crystal  symmetry  system  functional  remark  result
gaseous SF5  -  name: sulfur pentafluoride  binary-encounter-Bethe (BEB) theory on G0W0 levels//ωB97X-D3(BJ)  not checked against measurements  electron-impact ionisation rate coefficient for Maxwellian electrons at kT = 2 eV 2.1e-17 m³/s; electron-impact ionisation rate coefficient for Maxwellian electrons at kT = 3 eV 3.1e-16 m³/s; electron-impact ionisation rate coefficient for Maxwellian electrons at kT = 5 eV 3.7e-15 m³/s; electron-impact ionisation rate coefficient for Maxwellian electrons at kT = 10 eV 3.1e-14 m³/s
zinc-blende SiGe  F-43m  Hg-for-Si substitution (Hg(Si)), an ordered alloy, charge +1, spin 3/2, about Td symmetry, nucleus: Si with 4 Ge at 2.40 Å, 6.8 Å from the atom with the most spin, mean of 12 alike, the higher in isotropic coupling's size of 2 such  r2SCAN on HSE06 geometries  the ground state is unsure; probably depends on the cell's size; sensitive to the k-mesh  Voronoi atomic spin population ρ 0.002 electrons
beta-Ga2O3  -  Ti-for-Ga substitution next to an Al-for-Ga substitution (Ti(Ga)–Al(Ga)), charge +1, on the Ga site with 6 O at 1.94 to 2.07 Å, atom: Ti with 6 O at 1.88 to 2.11 Å, part of the defect  r2SCAN ΔSCF  such values missed their lab check, which had only other elements  initial-state contribution to the Ti 2p core-level shift relative to substitutional Ti on the Ga site in charge state +1 0.02 eV
the reaction 2 Ni(EtCp)2(g) + 3 Al(CH3)3(g) + 5/2 H2(g) → Ni2Al3(s) + 4 cyclo[C(CHCH3)CHCHCHCH](g) + 9 CH4(g)  -  -  RPBE//rev-vdW-DF2  this method missed its lab check, putting depositions too far uphill  reaction energy (electronic) -7.18 eV; Gibbs free energy of reaction at 200 °C and 1 bar partial pressure of each gas -9.73 eV; Gibbs free energy of reaction at 300 °C and 1 bar partial pressure of each gas -10.30 eV; Gibbs free energy of reaction at 400 °C and 1 bar partial pressure of each gas -10.84 eV
Mn at a (20-21)[1-210] STGB in hcp Ru  -  substitutional (Ru replaced), solute loading 4.18 atoms per nm²  PBEsol + Landauer transport  the same calculation in r2SCAN missed its lab check on pure metals' clean boundaries; what a magnetic solute adds depends strongly on the functional; may not be converged  change in specific resistance relative to the clean grain boundary 0.136 fΩ m²; RA product 0.608 fΩ m²; average probability of electron reflection 47.6 %; G/A (Landauer) 0.7826 ×10¹⁵ S/m²
diffusion of the Si vacancy along the coincidence interface of Si-terminated CoSi2(111) with Ru(0001)  -  7:13 interface supercell, azimuthal rotation 5.2°, misfit strain of 2% and 2% taken up by Ru  RPBE  the same calculation in r2SCAN missed its lab check; an idealized interface  E_segr vs the same defect in bulk CoSi2 (<0 = bound) -0.33 eV
cubic Al3InP4  P-43m  interstitial Ni atom (Ni(i)), ordered alloy, chemical potentials referenced to the elemental phases  rev-vdW-DF2 with HSE06 band edges  a lower state may be missing; not checked against measurements  defect formation energy at mid-gap 0.96 eV; most stable charge state with the Fermi level at midgap 0.00 e
4H-SiC  -  interstitial Ru atom (Ru(i)), 4H polytype, charge +1, spin 1/2, about Cs symmetry, nucleus: Si with 4 C at 1.88 Å, 3.76 Å from the atom with the most spin  DD-PBE0 on HSE06 geometries  -  Voronoi atomic spin population ρ 0.023 electrons